* zinc-blende aluminum monophosphide, Ni_{Al}: r2SCAN, against HSE06's band edges donor ionisation energy (E_C − E_D) 2.16 eV, acceptor CTL w.r.t. VBM 1.17 eV, depth of the deepest CTL from the closest band edge 1.12 eV, defect emission peak energy 0.97 eV, classical barrier for nonradiative carrier capture 1.20 eV
* hexagonal tungsten bronze-type aluminium trifluoride, Si_{i}: r2SCAN, against HSE06's band edges donor ionisation energy (E_C − E_D) 3.81 eV, acceptor CTL w.r.t. VBM 8.71 eV, depth of the deepest CTL from the closest band edge 4.89 eV
* Zn3Ga2Se6 in C2, #5, V_{Se}: r2SCAN, against HSE06's band edges donor ionisation energy (E_C − E_D) 1.37 eV, depth of the deepest CTL from the closest band edge 0.80 eV
* AgGaTeS in Cc, #9, Bi_{Te}: r2SCAN+rVV10, against HSE06's band edges donor ionisation energy (E_C − E_D) 1.37 eV, acceptor CTL w.r.t. VBM 1.01 eV, depth of the deepest CTL from the closest band edge 0.62 eV, defect emission peak energy 0.85 eV, classical barrier for nonradiative carrier capture 1.19 eV
* Sc3Ga5O12 in Ia-3d, #230, vanadium dopant on a Sc site: r2SCAN, against HSE06's band edges donor ionisation energy (E_C − E_D) 3.42 eV, acceptor CTL w.r.t. VBM 4.39 eV, depth of the deepest CTL from the closest band edge 2.03 eV
* Al4GeO8 in C2/m, interstitial Al: r2SCAN, against HSE06's band edges donor ionisation energy (E_C − E_D) 1.28 eV, acceptor CTL w.r.t. VBM 4.66 eV, depth of the deepest CTL from the closest band edge 2.26 eV
* HgCd2Se3 in Cc, #9, Ge_{Se}: r2SCAN+rVV10, against HSE06's band edges donor ionisation energy (E_C − E_D) 0.14 eV, acceptor CTL w.r.t. VBM 0.80 eV, depth of the deepest CTL from the closest band edge 0.14 eV, defect emission peak energy 0.47 eV, classical barrier for nonradiative carrier capture 0.26 eV
* ZnAlPS in R3m, #160, Sn_{S}: r2SCAN, against HSE06's band edges donor ionisation energy (E_C − E_D) 1.80 eV, acceptor CTL w.r.t. VBM 1.76 eV, depth of the deepest CTL from the closest band edge 1.25 eV
* MgHg2CdSe4 in I-42m, interstitial Na: a hydrogen-like model (on r2SCAN+rVV10's band mass) (remark: a hydrogen-like estimate) donor ionisation energy (E_C − E_D) 0.01 eV, depth of the deepest CTL from the closest band edge 0.01 eV
* InS in I4/mmm, interstitial P: r2SCAN, against HSE06's band edges donor ionisation energy (E_C − E_D) 0.15 eV, acceptor CTL w.r.t. VBM 0.47 eV, depth of the deepest CTL from the closest band edge 0.15 eV
* MgZn3Se4 in P-43m, Si on Se's site: r2SCAN, against HSE06's band edges donor ionisation energy (E_C − E_D) 1.87 eV, acceptor CTL w.r.t. VBM 1.35 eV, depth of the deepest CTL from the closest band edge 1.28 eV
* NiAs-type baria, F_{i}: r2SCAN, against HSE06's band edges donor ionisation energy (E_C − E_D) 2.47 eV, depth of the deepest CTL from the closest band edge 1.33 eV, acceptor CTL w.r.t. VBM 1.33 eV
* MgHg2CdTe4 in I-42m, #121, Cu_{i}: a hydrogen-like model (on r2SCAN+rVV10's band mass) (remark: a hydrogen-like estimate) donor ionisation energy (E_C − E_D) 0.01 eV, depth of the deepest CTL from the closest band edge 0.01 eV
* Sb16Se21S3 in P-1, #2, Na_{i}: r2SCAN+rVV10, against HSE06's band edges donor ionisation energy (E_C − E_D) 0.13 eV, acceptor CTL w.r.t. VBM 1.34 eV, depth of the deepest CTL from the closest band edge 0.13 eV
* monocalcium gallate (CaGa2O4) in P2_1/c, #14, Ag_{Ca}: r2SCAN, against HSE06's band edges donor ionisation energy (E_C − E_D) 3.60 eV, acceptor CTL w.r.t. VBM 2.37 eV, depth of the deepest CTL from the closest band edge 2.37 eV
* MgCd3Te4 in Amm2, #38, P_{Te}: r2SCAN+rVV10, against HSE06's band edges donor ionisation energy (E_C − E_D) 1.89 eV
* HgGa4P4Se in R3m, #160, Cr_{Ga}: r2SCAN, against HSE06's band edges donor ionisation energy (E_C − E_D) 1.45 eV, acceptor CTL w.r.t. VBM 0.82 eV, depth of the deepest CTL from the closest band edge 0.81 eV
* BaGe2O5 in Cmce, interstitial Se: r2SCAN, against HSE06's band edges donor ionisation energy (E_C − E_D) 1.58 eV, depth of the deepest CTL from the closest band edge 1.58 eV
* Cu2HgSiTe3S in Cm, #8, P_{i}: r2SCAN+rVV10, against HSE06's band edges donor ionisation energy (E_C − E_D) 0.25 eV, depth of the deepest CTL from the closest band edge 0.25 eV
* In2Se5 in C2/m, #12, Sb_{Se}: r2SCAN+rVV10, against HSE06's band edges donor ionisation energy (E_C − E_D) 0.67 eV, depth of the deepest CTL from the closest band edge 0.67 eV
* InGa2N3 in Cmc2_1, #36, Ge_{Ga}: a hydrogen-like model (on r2SCAN's band mass) (remark: a hydrogen-like estimate) donor ionisation energy (E_C − E_D) 0.02 eV, depth of the deepest CTL from the closest band edge 0.02 eV
* weberite-type La3TaO7 in Cmcm, #63, Na_{La}: r2SCAN, against HSE06's band edges donor ionisation energy (E_C − E_D) 3.92 eV, acceptor CTL w.r.t. VBM 1.08 eV, depth of the deepest CTL from the closest band edge 1.08 eV
* SnPOF7 in Pbca, #61, Pb_{Sn}: r2SCAN+rVV10, against HSE06's band edges donor ionisation energy (E_C − E_D) 5.45 eV, acceptor CTL w.r.t. VBM 4.10 eV, depth of the deepest CTL from the closest band edge 2.93 eV, defect emission peak energy 3.39 eV, classical barrier for nonradiative carrier capture 1.40 eV
* CdZnTe2 in I-42d, #122, Pb_{Te}: r2SCAN+rVV10, against HSE06's band edges donor ionisation energy (E_C − E_D) 1.20 eV, acceptor CTL w.r.t. VBM 0.98 eV, depth of the deepest CTL from the closest band edge 0.90 eV